Calculated properties

| formula | case | theory | remark | shift of the vacuum level by the adsorbate (relative to the adsorbate-free surface) [eV] |
|---|---|---|---|---|
| aminated (001)-oriented monoclinic HfO2 with surface densities of 3.8 nm⁻² for bridging NH2 and 3.8 nm⁻² for bridging OH | reacted HCOOH (split into CHO2 (on Hf) and H (on N)), coverage = 0.95/nm2 | r2SCAN on r2SCAN+rVV10 geometries | the surface is metastable, as it has a lower form; other products may be lower | -0.49 |